When CuS2 [P2/m] is calculated with r2SCAN+rVV10, the energy above competing phases is 32 meV/atom and the states at Fermi level is 0.42 per eV per atom. When Ba2SnO3 [Pnma] is calculated with r2SCAN, the energy above competing phases is 0 meV/atom. We ran r2SCAN+U+rVV10 on Co2B6O9F3(NO3) [P3] and found that its energy above competing phases is 21 meV/atom. When Si3B22C4 [P1] is calculated with r2SCAN, the energy above competing phases is 64 meV/atom and the cohesive energy is 6.27 eV/atom.